Computed values

Sc2WC3 (Immm)
functional: r2SCAN, with independent particles
thin-film extinction coefficient (k) at λ = 193 nm: 2.21
optical constant n of the film at a wavelength of 193 nm: 1.77
thickness needed to block 193 nm light to OD 3: 48 nm

tetragonal Be3PdTe4 (P-4m2)
functional: r2SCAN+rVV10
shear modulus: 21 GPa
elastic modulus: 57 GPa

tetragonal PbSn2O6 (P42/mnm)
functional: HSE06 hybrid DFT
calculated band gap: 1.69 eV

orthorhombic K2AuP (Cmcm), temperature: 600, bands: hse06, carriers: electrons, doping: 19
functional: AMSET without the carriers' screening of phonons (r2SCAN's bands fitted to HSE06's, with spin-orbit coupling)
AMSET-calculated electron mobility μe at 600 K: 19 cm² V⁻¹ s⁻¹
electron mobility μe at 600 K along the second-highest-mobility axis (AMSET): 8 cm² V⁻¹ s⁻¹
Fröhlich scattering fraction for electrons in the impurity-free crystal at 600 K: 97 %
electron POP scattering rate at 600 K (undoped crystal): 260.0 per ps
electron drift mobility μ computed using AMSET at a carrier density of 10¹⁹ cm⁻³ and 600 K: 17 cm² V⁻¹ s⁻¹
σ (AMSET, ne = 10¹⁹ cm⁻³, T = 600 K): 28 S/cm